Computed values

We ran ωB97M-V/C-PCM//B3LYP-D4 on peracetic acid oxidation of the Si–H bond of the Si model cluster Si(SiH3)3–H in aqueous solution (one-step oxidation pathway at c_etchant = 1 M, model with 3 additional explicit H₂O) (remark: this method missed its lab check; probably too high, as this functional overestimates saddles with a long O-O bond) and found that its GTS − ΣG(isolated reactants) (25 °C, Si-O and H-O formed, Si-H and O-O cleaved, 2 H transferred) is 149.4 kJ/mol.

When the aqueous oxidation of the Ge-H bond of GeH2(SiH3)-H (a cluster model of SiGe) by HO2⁻ (3 further explicit waters, etchant at 1 mol/L, one-step oxidation) is calculated with ωB97M-V/SMD//B3LYP-D4 (remark: this method missed its lab check; probably too high, as this functional overestimates saddles with a long O-O bond), the transition-state free energy relative to infinitely separated reactants at 25 °C (Ge–O and H–O bonds form as Ge–H and O–O bonds break) is 137.7 kJ/mol.